Relaxed structures from a DFT study of Si on Ti's site in a stack of amorphous Al2O3 between TiN(001) electrodes with 5.2 more O per nm²

They can include metastable forms and reference structures, such as a clean host or a free molecule. Learned potentials proposed many of the starting structures, and made any amorphous part.

A periodic cell (Al68N65O114SiTi64), relaxed in r2SCAN:
312
Lattice="10.79 0 0 0 10.79 0 0.1492 -0.0123 27.499" pbc="T T T"
Ti 8.832 4.177 0.023
N 0.974 0.561 0.137
N 5.152 1.337 0.145
N 9.313 2.192 0.125
N 2.673 2.997 0.145
N 6.8 3.836 0.132
N 0.17 4.624 0.097
Ti 2.315 5.05 0.07
N 4.322 5.487 0.075
N 8.486 6.37 0.093
Ti 10.622 6.869 0.07
Ti 8.059 8.49 0.054
N 7.623 10.48 0.128
N 1.838 7.178 0.224
N 5.942 7.976 0.173
N 10.123 8.858 0.167
N 3.497 9.633 0.197
N 8.877 4.253 2.132
N 6.39 5.917 2.147
N 9.709 0.119 2.179
Ti 0.982 0.554 2.225
N 3.077 0.937 2.21
Ti 5.156 1.368 2.212
N 7.22 1.766 2.195
Ti 9.295 2.153 2.203
N 0.591 2.597 2.184
Ti 2.695 2.989 2.218
N 4.737 3.421 2.227
Ti 6.779 3.824 2.206
Ti 0.178 4.621 2.188
N 2.25 5.078 2.176
Ti 4.339 5.483 2.231
Ti 8.447 6.342 2.171
N 10.544 6.754 2.173
Ti 1.869 7.189 2.246
N 3.904 7.575 2.216
Ti 5.925 7.992 2.201
N 8.043 8.42 2.152
Ti 10.136 8.884 2.236
N 1.416 9.261 2.216
Ti 3.489 9.665 2.229
N 5.559 10.071 2.204
Ti 7.634 10.5 2.208
Ti 9.706 0.117 4.308
N 0.996 0.528 4.335
N 5.154 1.348 4.321
Ti 7.227 1.764 4.341
N 9.302 2.18 4.323
N 2.67 3.018 4.303
N 6.809 3.842 4.328
Ti 8.885 4.254 4.3
N 0.17 4.683 4.288
Ti 2.242 5.109 4.3
N 4.324 5.51 4.334
Ti 6.408 5.922 4.293
N 8.468 6.33 4.309
Ti 10.526 6.746 4.285
N 1.821 7.172 4.333
N 5.977 7.993 4.327
Ti 8.052 8.408 4.263
N 10.126 8.829 4.331
Ti 1.404 9.24 4.334
N 3.487 9.655 4.333
Ti 5.572 10.065 4.341
N 7.636 10.484 4.326
Ti 3.087 0.924 4.364
Ti 0.586 2.607 4.371
Ti 4.745 3.422 4.378
Ti 3.899 7.596 4.36
N 9.716 0.093 6.396
Ti 5.176 1.329 6.413
Ti 9.291 2.102 6.448
N 0.608 2.64 6.435
Ti 2.712 3.044 6.382
Ti 0.158 4.737 6.367
Ti 4.321 5.532 6.437
N 10.524 6.764 6.423
Ti 1.771 7.186 6.425
N 8.054 8.401 6.369
Ti 3.47 9.652 6.423
Ti 7.697 10.431 6.447
Ti 0.947 0.492 6.453
N 3.069 0.942 6.502
N 7.24 1.749 6.485
N 4.761 3.436 6.491
Ti 6.82 3.86 6.451
N 8.898 4.242 6.46
N 2.249 5.123 6.451
N 6.41 5.93 6.475
Ti 8.485 6.391 6.456
N 3.889 7.588 6.473
Ti 6.023 8.008 6.455
Ti 10.086 8.842 6.476
N 1.392 9.257 6.481
N 5.565 10.055 6.471
Ti 0.789 2.872 8.383
N 5.155 1.332 8.513
N 9.397 2.125 8.517
N 2.714 3.064 8.509
N 6.849 3.824 8.522
N 4.34 5.534 8.526
N 8.476 6.211 8.453
N 1.77 7.181 8.485
N 5.886 7.961 8.46
N 10.159 8.728 8.51
N 3.48 9.648 8.515
N 7.556 10.497 8.515
N 0.985 0.635 8.581
Ti 4.686 3.405 8.613
Ti 8.881 4.244 8.634
N 0.163 4.75 8.57
Ti 3.886 7.612 8.644
Ti 3.13 0.908 8.676
Ti 7.151 1.691 8.677
Ti 2.233 5.212 8.736
Ti 6.5 6.076 8.704
Ti 5.533 9.973 8.746
Ti 1.407 9.179 8.811
Ti 10.407 6.731 8.981
Si 10.418 1.142 9.546
Ti 8.736 9.449 9.499
O 7.173 1.917 10.488
O 0.273 2.379 10.491
O 4.861 3.653 10.534
O 2.502 5.21 10.523
O 6.307 5.652 10.5
O 3.904 7.34 10.534
O 1.531 9.009 10.535
O 9.81 10.781 10.491
O 3.153 0.857 10.599
O 8.624 4.135 10.559
O 5.584 9.93 10.585
O 10.064 6.894 10.715
Al 6.764 3.804 10.786
Al 4.429 5.577 10.755
O 7.942 8.598 10.99
Al 9.944 3.449 11.508
Al 2.612 8.085 11.557
Al 4.413 0.057 11.697
Al 2.296 1.718 11.932
Al 9.217 7.821 11.97
Al 6.819 9.648 12.063
O 2.675 3.382 12.217
Al 7.284 1.508 12.265
Al 1.905 5 12.262
O 0.167 4.512 12.435
O 3.584 9.35 12.357
Al 10.038 0.031 12.49
O 9.071 2.237 12.47
O 6.372 3.124 12.503
O 4.466 5.296 12.516
O 8.223 10.715 12.458
O 5.931 0.348 12.624
Al 4.52 3.422 12.616
O 1.946 6.795 12.554
O 10.366 9.054 12.588
O 0.99 0.842 12.701
O 3.876 1.398 12.874
O 6.031 8.56 13.293
O 8.592 7.704 13.629
Al 4.361 8.736 13.82
Al 9.273 2.458 14.223
Al 10.41 8.331 14.234
O 10.02 0.515 14.297
O 8.947 4.248 14.307
Al 10.781 4.627 14.347
O 1.909 4.929 14.288
Al 4.802 5.629 14.317
O 10.707 6.528 14.449
Al 1.935 6.843 14.44
O 3.804 7.166 14.412
O 1.45 8.621 14.439
Al 0.938 1.23 14.529
O 4.403 3.84 14.454
O 6.526 6.097 14.539
Al 4.03 1.022 14.646
O 0.16 2.817 14.607
Al 7.088 7.93 14.595
O 2.563 1.976 14.852
O 3.825 10.048 14.922
O 8.001 1.59 15.068
Al 2.796 3.666 15.214
Al 7.811 5.132 15.283
O 7.397 9.693 15.36
Al 8.839 10.684 15.471
O 9.865 9.073 15.745
Al 2.265 9.521 15.677
O 1.341 0.174 15.922
O 5.177 1.478 15.906
Al 6.728 2.258 15.994
O 1.518 6.81 16.217
O 6.078 7.939 16.229
O 6.954 3.957 16.268
O 8.68 6.316 16.324
Al 10.534 6.424 16.294
O 10.696 4.687 16.354
O 4.366 5.516 16.479
O 2.347 3.676 16.967
Al 6.892 9.333 17.018
Al 5.451 6.639 17.187
O 2.804 8.784 17.208
O 8.893 0.09 17.306
Al 0.617 3.614 17.506
Al 9.802 9.222 17.541
O 10.812 1.945 17.564
Al 1.328 0.68 17.672
O 6.918 1.885 17.742
O 3.261 0.88 17.826
Al 5.063 1.424 17.83
Al 1.717 7.406 17.827
Al 3.592 4.661 17.851
O 10.524 7.441 17.864
Al 8.269 6.708 18.013
O 8.138 8.482 17.98
O 0.585 9.86 18.041
O 5.646 10.171 18.014
Al 6.853 3.818 18.149
O 6.736 5.821 18.131
O 4.842 3.331 18.171
Al 4.136 9.198 18.238
Al 9.026 1.66 18.294
O 8.714 3.502 18.365
O 2.366 5.863 18.488
O 4.716 7.544 18.521
O 0.376 3.944 19.311
O 9.183 6.13 19.471
O 1.461 0.708 19.572
Al 3.194 1.008 19.632
O 1.442 7.823 19.638
O 5.015 1.249 19.746
Al 9.448 4.375 19.69
O 4.32 5.258 19.821
Al 0.95 9.77 19.8
O 3.709 9.882 19.818
O 6.609 3.771 19.903
Al 10.444 7.398 19.902
O 9.21 1.221 20.047
O 9.987 9.19 20.049
Al 5.267 6.869 20.136
O 3.056 2.763 20.186
Al 4.837 3.376 20.151
Al 2.756 6.269 20.178
Al 5.643 10.298 20.245
O 6.197 8.506 20.386
Al 1.521 3.469 20.628
Al 8.834 10.325 21.011
O 3.746 7.452 21.104
O 7.101 0.147 21.175
O 1.843 5.136 21.198
O 8.902 3.868 21.307
O 6.557 6.187 21.276
O 1.658 9.755 21.437
Al 6.915 4.365 21.534
O 10.634 6.852 21.643
Al 3.385 9.158 21.631
Al 9.642 2.106 21.658
Al 6.983 7.844 21.813
O 0.557 2.666 21.858
O 5.342 3.453 21.929
O 4.887 10.102 21.927
O 8.5 8.692 22.026
O 9.903 0.31 22.248
Al 0.93 5.759 22.536
Al 6.031 0.402 22.681
Al 0.668 10.433 22.756
Al 9.752 7.793 22.881
O 7.291 4.618 23.281
O 4.721 1.373 23.438
O 9.038 2.441 23.399
O 1.637 0.916 23.523
Al 4.502 3.322 23.54
O 2.759 3.522 23.45
O 6.414 7.742 23.503
O 0.239 8.856 23.51
O 3.043 9.43 23.481
Al 1.247 2.708 23.621
O 0.135 4.569 23.607
O 2.007 6.714 23.558
Al 9.011 4.313 23.658
O 9.003 6.446 23.72
O 4.69 5.291 23.792
O 7.335 10.634 23.793
Al 3.306 0.372 23.993
Al 6.292 5.949 23.962
Al 1.85 8.354 24.242
Al 8.525 1.076 24.444
Al 3.243 5.855 24.551
Al 6.949 9.053 24.628
O 0.695 2.877 25.434
O 4.873 3.32 25.399
O 9.72 0.261 25.457
O 9.203 4.529 25.521
Al 0.338 4.766 25.5
Al 8.748 6.483 25.511
O 3.741 7.316 25.487
O 7.444 1.829 25.603
O 6.907 6.023 25.61
O 8.234 8.303 25.598
O 5.665 9.729 25.598
O 3.255 0.778 25.671
O 2.14 5.092 25.689
O 10.636 6.564 25.737
O 1.581 9.132 25.743
Ti 4.893 3.378 27.106
Ti 9.86 0.116 27.214
Ti 3.987 7.558 27.236
Ti 7.334 1.739 27.329
Ti 0.754 2.525 27.264
Ti 5.656 10.016 27.335
Ti 3.247 0.926 27.379
Ti 6.481 5.915 27.467
Ti 1.567 9.278 27.456

A periodic cell (Al68N65O114SiTi64), relaxed in r2SCAN:
312
Lattice="10.79 0 0 0 10.79 0 0.1492 -0.0123 27.499" pbc="T T T"
Ti 8.829 4.173 0.03
N 0.969 0.557 0.139
N 9.308 2.192 0.14
N 2.668 2.993 0.149
N 6.798 3.834 0.146
N 0.168 4.622 0.106
Ti 2.307 5.044 0.077
N 4.322 5.48 0.093
N 8.48 6.363 0.113
Ti 10.619 6.862 0.085
Ti 8.055 8.49 0.07
N 7.623 10.476 0.14
N 5.149 1.333 0.152
N 1.833 7.172 0.232
N 5.94 7.97 0.19
N 10.117 8.856 0.176
N 3.493 9.63 0.204
N 8.874 4.249 2.148
N 9.706 0.116 2.192
Ti 0.976 0.548 2.229
N 3.072 0.933 2.212
Ti 5.155 1.365 2.221
N 7.219 1.763 2.208
Ti 9.292 2.151 2.221
N 0.586 2.594 2.193
Ti 2.692 2.983 2.228
N 4.735 3.416 2.235
Ti 6.779 3.817 2.223
Ti 0.173 4.616 2.202
N 2.249 5.074 2.184
Ti 4.337 5.477 2.243
N 6.388 5.911 2.166
Ti 8.443 6.342 2.198
N 10.54 6.753 2.185
N 3.901 7.57 2.222
Ti 5.921 7.989 2.226
N 8.042 8.417 2.177
Ti 10.13 8.88 2.246
N 1.41 9.257 2.22
Ti 3.483 9.663 2.237
N 5.557 10.067 2.213
Ti 7.635 10.498 2.227
Ti 1.87 7.185 2.257
Ti 9.703 0.115 4.321
N 0.991 0.526 4.342
N 5.152 1.345 4.329
N 9.301 2.177 4.349
N 2.666 3.012 4.31
Ti 8.886 4.251 4.321
N 0.166 4.677 4.309
Ti 2.234 5.098 4.31
N 4.322 5.503 4.343
Ti 6.406 5.913 4.322
N 8.464 6.329 4.326
Ti 10.523 6.744 4.294
N 1.818 7.168 4.339
N 5.977 7.991 4.336
Ti 8.053 8.414 4.299
N 10.118 8.826 4.35
Ti 1.388 9.235 4.331
N 3.479 9.65 4.339
Ti 5.565 10.065 4.348
N 7.635 10.482 4.346
Ti 3.079 0.921 4.361
Ti 7.231 1.758 4.357
Ti 0.586 2.599 4.374
Ti 4.742 3.416 4.383
N 6.811 3.836 4.351
Ti 3.898 7.592 4.369
N 9.71 0.092 6.41
Ti 5.174 1.319 6.418
Ti 2.696 3.029 6.388
Ti 0.144 4.741 6.383
Ti 4.323 5.524 6.448
Ti 8.482 6.357 6.449
N 10.524 6.755 6.418
Ti 1.779 7.185 6.43
Ti 5.993 8.004 6.431
Ti 3.453 9.654 6.425
Ti 0.937 0.472 6.473
N 3.064 0.934 6.494
N 7.25 1.746 6.515
Ti 9.315 2.123 6.487
N 0.604 2.634 6.462
N 4.759 3.425 6.492
Ti 6.834 3.848 6.486
N 8.899 4.249 6.524
N 2.244 5.116 6.454
N 6.406 5.92 6.49
N 3.896 7.589 6.495
N 8.049 8.406 6.482
Ti 10.098 8.828 6.549
N 1.38 9.244 6.481
N 5.549 10.053 6.458
Ti 7.693 10.458 6.471
Ti 0.775 2.88 8.45
N 0.986 0.544 8.517
N 5.148 1.322 8.505
N 2.712 3.05 8.489
N 6.857 3.828 8.546
N 4.317 5.533 8.519
N 8.446 6.339 8.528
N 1.781 7.186 8.481
N 6.003 7.995 8.512
N 10.086 8.667 8.51
N 3.446 9.649 8.503
N 7.524 10.431 8.506
N 9.447 2.151 8.615
Ti 4.677 3.354 8.602
N 0.166 4.75 8.569
Ti 3.104 0.868 8.683
Ti 7.215 1.595 8.701
Ti 2.231 5.219 8.708
Ti 6.465 6.012 8.708
Ti 3.89 7.645 8.654
Ti 8.887 4.239 8.755
Ti 1.31 9.179 8.828
Ti 5.512 10.031 8.761
Ti 8.063 8.565 8.892
Ti 10.426 6.732 9.027
Si 10.486 1.084 9.619
O 0.625 2.266 10.396
O 7.162 1.921 10.478
O 4.804 3.613 10.487
O 2.467 5.215 10.5
O 6.221 5.639 10.491
O 3.887 7.347 10.525
O 1.521 8.984 10.533
O 9.983 0.037 10.64
O 3.128 0.895 10.598
O 5.498 9.947 10.569
O 8.49 4.27 10.688
Al 4.364 5.553 10.71
Al 6.663 3.774 10.764
O 10.089 6.859 10.762
O 7.895 8.575 10.815
Al 1.966 1.86 11.616
Al 2.611 8.102 11.577
Al 4.36 0.138 11.746
Al 9.234 7.976 11.849
Al 6.828 9.658 11.952
Al 7.296 1.492 12.248
O 2.612 3.371 12.2
Al 9.351 4.018 12.184
Al 1.895 5.005 12.248
Al 10.09 0.019 12.429
O 3.564 9.384 12.369
O 8.986 2.306 12.498
O 6.339 3.131 12.477
O 0.157 4.585 12.507
O 4.4 5.248 12.454
O 8.245 10.68 12.456
O 5.954 0.34 12.555
Al 4.445 3.324 12.643
O 1.967 6.794 12.569
O 10.437 9.059 12.585
O 1.026 0.874 12.723
O 3.967 1.493 12.926
O 6.039 8.57 13.224
O 8.61 7.728 13.527
Al 4.387 8.768 13.804
O 8.938 4.299 14.063
Al 9.321 2.305 14.228
Al 4.842 5.646 14.155
Al 10.421 8.301 14.195
O 10.032 0.54 14.281
O 1.956 4.934 14.34
Al 0.096 4.63 14.411
O 6.556 6.096 14.438
O 3.853 7.169 14.386
Al 1.012 1.282 14.501
O 4.454 3.89 14.455
O 10.715 6.519 14.469
Al 1.977 6.843 14.458
Al 7.109 7.948 14.511
O 1.473 8.604 14.453
O 0.139 2.829 14.635
Al 4.027 1.071 14.658
O 2.595 2.061 14.929
O 3.843 10.076 14.919
O 8.007 1.571 15.092
Al 7.828 5.143 15.202
Al 2.905 3.745 15.322
O 7.398 9.673 15.326
Al 8.848 10.654 15.442
O 9.869 9.06 15.709
Al 2.279 9.543 15.662
O 1.354 0.197 15.896
O 5.189 1.499 15.921
Al 6.739 2.268 15.992
O 7.026 3.962 16.221
O 1.53 6.793 16.234
O 6.08 7.902 16.176
O 10.672 4.68 16.342
O 8.682 6.304 16.281
Al 10.541 6.436 16.292
O 4.311 5.482 16.546
Al 6.873 9.302 16.975
O 2.339 3.693 17.051
Al 5.424 6.625 17.157
O 2.799 8.798 17.201
O 8.893 0.08 17.281
Al 0.602 3.616 17.521
Al 9.791 9.223 17.51
O 10.796 1.948 17.561
Al 1.319 0.686 17.651
O 6.943 1.902 17.741
O 3.272 0.868 17.82
Al 5.076 1.418 17.822
Al 1.714 7.423 17.832
O 10.512 7.446 17.852
O 8.127 8.469 17.943
Al 3.586 4.674 17.953
Al 8.261 6.696 17.976
O 0.569 9.869 18.021
O 5.647 10.178 17.972
Al 6.862 3.835 18.141
O 6.727 5.81 18.1
O 4.861 3.32 18.179
Al 4.136 9.217 18.222
Al 9.001 1.66 18.277
O 8.719 3.518 18.363
O 2.329 5.888 18.527
O 4.729 7.561 18.499
O 0.367 3.95 19.325
O 9.169 6.137 19.455
O 1.458 0.71 19.552
Al 3.19 1.009 19.618
O 1.418 7.861 19.638
O 5.019 1.252 19.749
Al 9.44 4.385 19.696
O 4.303 5.256 19.799
Al 0.931 9.779 19.786
O 3.721 9.888 19.816
O 6.617 3.778 19.903
Al 10.424 7.41 19.892
O 9.191 1.228 20.04
O 9.968 9.202 20.045
Al 4.858 3.333 20.148
Al 5.259 6.881 20.115
O 3.055 2.763 20.183
Al 2.739 6.277 20.201
Al 5.633 10.299 20.261
O 6.189 8.515 20.383
Al 1.519 3.469 20.636
Al 8.82 10.334 21.005
O 3.739 7.461 21.098
O 7.089 0.152 21.187
O 1.842 5.134 21.22
O 8.898 3.88 21.317
O 6.538 6.193 21.264
O 1.651 9.776 21.426
Al 6.906 4.377 21.535
O 10.624 6.852 21.636
Al 3.373 9.168 21.627
Al 9.63 2.112 21.654
Al 6.966 7.845 21.813
O 0.548 2.664 21.86
O 5.342 3.448 21.93
O 4.879 10.099 21.94
O 8.484 8.692 22.023
O 9.889 0.317 22.242
Al 0.915 5.763 22.545
Al 6.024 0.399 22.695
Al 0.655 10.444 22.743
Al 9.738 7.795 22.872
O 7.282 4.632 23.282
O 4.712 1.371 23.445
O 9.025 2.443 23.402
O 1.622 0.916 23.53
Al 4.494 3.32 23.543
O 2.753 3.507 23.452
O 6.41 7.739 23.51
O 0.221 8.866 23.498
O 3.025 9.432 23.478
Al 1.236 2.708 23.626
O 0.128 4.567 23.615
O 1.994 6.721 23.568
Al 9.003 4.314 23.659
O 9.006 6.449 23.727
O 4.678 5.29 23.793
O 7.33 10.632 23.805
Al 3.292 0.374 23.997
Al 6.279 5.95 23.976
Al 1.82 8.366 24.231
Al 8.518 1.079 24.452
Al 3.238 5.866 24.562
Al 6.946 9.049 24.639
O 0.688 2.878 25.442
O 4.87 3.323 25.404
O 9.714 0.262 25.464
O 9.195 4.527 25.529
Al 0.333 4.765 25.508
Al 8.746 6.482 25.518
O 3.766 7.305 25.506
O 7.44 1.83 25.614
O 6.903 6.021 25.621
O 8.228 8.298 25.614
O 5.665 9.723 25.612
O 3.249 0.773 25.676
O 2.137 5.092 25.694
O 10.628 6.561 25.75
O 1.574 9.115 25.748
Ti 4.89 3.376 27.113
Ti 9.855 0.112 27.221
Ti 7.331 1.735 27.341
Ti 0.753 2.522 27.274
Ti 3.99 7.551 27.254
Ti 5.653 10.01 27.35
Ti 3.244 0.921 27.385
Ti 6.481 5.913 27.476
Ti 1.564 9.271 27.463

A periodic cell (Al68N65O114SiTi64), relaxed in r2SCAN:
312
Lattice="10.79 0 0 0 10.79 0 0.1492 -0.0123 27.499" pbc="T T T"
Ti 8.828 4.142 0.03
N 9.31 2.154 0.138
N 6.795 3.8 0.143
N 0.167 4.583 0.111
Ti 2.31 5.005 0.082
N 4.322 5.441 0.101
N 8.481 6.329 0.119
Ti 10.617 6.827 0.098
Ti 8.055 8.456 0.076
N 7.625 10.442 0.145
N 0.97 0.52 0.155
N 5.147 1.297 0.159
N 2.666 2.956 0.157
N 1.833 7.134 0.249
N 5.942 7.938 0.201
N 10.116 8.818 0.194
N 3.49 9.595 0.217
N 8.872 4.207 2.144
N 9.706 0.078 2.202
Ti 0.977 0.518 2.241
N 3.072 0.892 2.234
Ti 5.145 1.322 2.216
N 7.216 1.726 2.193
Ti 9.299 2.11 2.212
N 0.583 2.549 2.203
Ti 2.689 2.95 2.241
N 4.732 3.375 2.244
Ti 6.768 3.773 2.214
Ti 0.179 4.57 2.207
N 2.249 5.027 2.194
N 6.387 5.872 2.171
Ti 8.449 6.298 2.206
N 10.542 6.706 2.195
N 3.903 7.53 2.234
Ti 5.925 7.955 2.231
N 8.042 8.379 2.187
N 1.41 9.212 2.241
Ti 3.489 9.615 2.25
N 5.556 10.032 2.224
Ti 7.627 10.462 2.23
Ti 4.332 5.439 2.252
Ti 1.865 7.131 2.27
Ti 10.131 8.839 2.263
Ti 9.694 0.074 4.328
Ti 7.227 1.734 4.321
N 2.659 2.961 4.34
Ti 8.873 4.205 4.328
N 0.164 4.617 4.323
Ti 2.239 5.027 4.327
Ti 6.405 5.856 4.325
N 8.462 6.283 4.322
Ti 10.516 6.683 4.3
N 1.825 7.108 4.335
N 5.98 7.951 4.341
Ti 8.043 8.364 4.317
N 10.115 8.776 4.346
N 3.489 9.606 4.334
N 0.984 0.477 4.359
Ti 3.071 0.885 4.389
N 5.155 1.309 4.355
N 9.295 2.136 4.353
Ti 0.577 2.537 4.383
Ti 4.754 3.368 4.386
N 6.806 3.795 4.353
N 4.322 5.451 4.357
Ti 3.918 7.541 4.38
Ti 1.401 9.205 4.381
Ti 5.572 10.047 4.367
N 7.638 10.446 4.356
N 9.704 0.051 6.425
N 7.239 1.725 6.423
Ti 2.66 3.002 6.437
Ti 0.151 4.615 6.428
Ti 8.492 6.3 6.417
N 10.526 6.672 6.404
Ti 1.777 7.041 6.387
Ti 6.028 7.978 6.437
Ti 3.519 9.575 6.415
Ti 0.882 0.468 6.479
N 3.063 0.879 6.473
Ti 5.246 1.311 6.473
Ti 9.259 2.079 6.532
N 0.576 2.543 6.526
N 4.745 3.379 6.525
Ti 6.824 3.766 6.543
N 8.878 4.204 6.5
N 2.242 5.028 6.49
Ti 4.334 5.478 6.468
N 6.405 5.884 6.475
N 3.914 7.53 6.491
N 8.052 8.37 6.501
Ti 10.063 8.77 6.464
N 1.391 9.16 6.455
N 5.586 10.034 6.501
Ti 7.694 10.485 6.523
Ti 1.321 8.953 8.421
Ti 3.11 0.843 8.454
N 5.019 1.295 8.513
N 2.673 2.948 8.522
N 6.808 3.91 8.546
N 4.329 5.498 8.548
N 8.46 6.306 8.529
N 1.77 7.079 8.504
N 6 7.99 8.517
N 10.136 8.602 8.494
N 3.522 9.601 8.482
N 1.085 0.397 8.561
N 9.387 2.197 8.56
Ti 4.704 3.264 8.649
Ti 8.851 4.231 8.65
N 0.159 4.632 8.584
Ti 3.97 7.612 8.611
N 7.645 10.365 8.58
Ti 0.63 2.66 8.706
Ti 2.215 5.097 8.73
Ti 6.452 5.955 8.709
Ti 5.564 10.074 8.698
Ti 8.108 8.383 8.837
Ti 10.445 6.669 9.039
Ti 8.603 0.848 9.646
Si 1.1 0.01 10.233
O 7.304 1.857 10.454
O 4.832 3.588 10.542
O 2.5 5.221 10.522
O 6.282 5.61 10.502
O 3.865 7.383 10.505
O 1.486 9.217 10.467
O 2.596 0.748 10.626
O 8.664 4.126 10.568
O 5.516 10.053 10.585
O 10.338 0.265 10.672
O 0.644 2.67 10.665
Al 6.794 3.741 10.672
Al 4.402 5.597 10.715
O 10.158 6.892 10.771
O 7.889 8.509 10.799
Al 10.033 3.497 11.515
Al 2.57 8.161 11.482
Al 4.399 0.085 11.753
Al 9.233 7.965 11.85
Al 2.092 2.011 11.871
Al 6.8 9.629 11.899
O 8.236 10.759 12.052
Al 7.257 1.529 12.261
O 2.707 3.544 12.319
Al 1.874 5.109 12.264
O 3.538 9.396 12.323
O 6.398 3.127 12.429
Al 10.042 0.166 12.487
O 9.147 2.237 12.462
O 0.156 4.604 12.501
O 4.515 5.363 12.471
O 1.925 6.898 12.52
Al 4.548 3.482 12.562
O 10.372 9.168 12.562
O 5.947 0.333 12.712
O 3.866 1.509 12.698
O 1.029 0.921 12.767
O 6.018 8.571 13.196
O 8.592 7.824 13.531
Al 4.36 8.77 13.771
Al 9.281 2.51 14.22
Al 4.829 5.689 14.24
Al 10.39 8.39 14.189
O 9.989 0.564 14.287
O 8.948 4.284 14.316
O 1.92 5.023 14.313
O 4.456 3.901 14.416
Al 10.785 4.69 14.376
O 10.687 6.597 14.45
Al 1.929 6.915 14.441
O 3.806 7.211 14.383
O 1.443 8.688 14.423
Al 4.068 1.09 14.532
Al 0.966 1.298 14.548
O 6.551 6.146 14.493
Al 7.09 7.98 14.513
O 0.165 2.866 14.643
O 2.61 2.041 14.795
O 3.824 10.115 14.841
O 7.962 1.631 14.994
Al 2.844 3.737 15.189
Al 7.81 5.179 15.275
O 7.389 9.736 15.306
Al 8.83 10.725 15.468
Al 2.279 9.592 15.645
O 9.854 9.117 15.723
O 1.352 0.24 15.921
O 5.169 1.524 15.851
Al 6.714 2.31 15.959
O 1.505 6.891 16.213
O 6.061 7.974 16.168
O 6.951 4.006 16.258
O 8.669 6.368 16.312
Al 10.523 6.499 16.287
O 10.698 4.759 16.362
O 4.354 5.55 16.476
O 2.355 3.716 16.945
Al 6.865 9.361 16.961
Al 5.442 6.684 17.155
O 2.802 8.852 17.186
O 8.896 0.146 17.281
Al 0.628 3.666 17.493
Al 9.788 9.265 17.519
O 10.819 1.993 17.568
Al 1.328 0.72 17.675
O 6.908 1.922 17.703
O 3.261 0.909 17.821
Al 5.062 1.442 17.794
Al 1.718 7.465 17.821
Al 3.594 4.699 17.852
O 10.497 7.493 17.863
O 8.114 8.536 17.947
O 5.628 10.222 17.942
Al 8.262 6.757 18.003
O 0.563 9.908 18.035
Al 6.843 3.846 18.135
O 6.723 5.874 18.122
O 4.84 3.353 18.157
Al 4.135 9.252 18.218
Al 9.035 1.699 18.289
O 8.706 3.532 18.361
O 2.349 5.907 18.476
O 4.716 7.596 18.492
O 0.375 3.982 19.308
O 9.171 6.163 19.464
O 1.467 0.732 19.57
Al 3.201 1.035 19.624
O 1.431 7.871 19.626
O 5.024 1.274 19.737
Al 9.443 4.407 19.686
O 4.311 5.283 19.782
Al 0.934 9.801 19.795
O 3.726 9.914 19.817
O 6.604 3.8 19.891
Al 10.436 7.427 19.896
O 9.199 1.24 20.041
Al 4.839 3.381 20.135
Al 5.269 6.896 20.098
O 9.976 9.216 20.056
O 3.054 2.786 20.177
Al 2.752 6.285 20.168
Al 5.633 10.326 20.27
O 6.196 8.536 20.377
Al 1.516 3.486 20.624
Al 8.822 10.338 21.015
O 3.743 7.473 21.082
O 7.093 0.168 21.197
O 1.848 5.152 21.199
O 8.899 3.889 21.304
O 6.542 6.207 21.255
O 1.654 9.776 21.429
Al 6.901 4.389 21.526
O 10.637 6.861 21.638
Al 3.377 9.171 21.627
Al 9.631 2.123 21.653
O 0.55 2.675 21.849
Al 6.963 7.855 21.812
O 5.332 3.469 21.919
O 4.883 10.105 21.946
O 8.487 8.694 22.026
O 9.894 0.324 22.244
Al 0.929 5.764 22.541
Al 6.03 0.4 22.71
Al 0.659 10.447 22.747
Al 9.74 7.792 22.876
O 7.284 4.636 23.273
O 4.716 1.377 23.446
O 9.025 2.444 23.399
O 2.753 3.516 23.445
O 1.628 0.922 23.523
Al 4.495 3.328 23.538
O 6.416 7.735 23.512
O 0.222 8.868 23.5
O 3.025 9.432 23.481
Al 1.237 2.715 23.618
O 0.137 4.563 23.61
O 2.002 6.716 23.576
Al 9.005 4.317 23.655
O 9.016 6.441 23.73
O 4.681 5.287 23.8
O 7.337 10.622 23.812
Al 3.296 0.377 23.997
Al 6.281 5.948 23.982
Al 1.82 8.364 24.229
Al 8.528 1.073 24.456
Al 3.24 5.856 24.574
Al 6.955 9.04 24.647
O 0.69 2.86 25.437
O 4.865 3.307 25.402
O 9.719 0.243 25.465
O 9.198 4.51 25.524
Al 0.335 4.745 25.51
Al 8.751 6.461 25.524
O 3.777 7.283 25.525
O 7.445 1.809 25.62
O 6.908 6.004 25.624
O 8.233 8.278 25.622
O 5.668 9.702 25.618
O 3.246 0.745 25.682
O 2.139 5.072 25.7
O 10.631 6.538 25.76
O 1.573 9.08 25.76
Ti 4.888 3.345 27.111
Ti 9.857 0.079 27.224
Ti 7.333 1.702 27.349
Ti 0.752 2.492 27.27
Ti 3.992 7.517 27.274
Ti 3.237 0.885 27.393
Ti 5.652 9.977 27.357
Ti 6.483 5.876 27.483
Ti 1.565 9.233 27.473
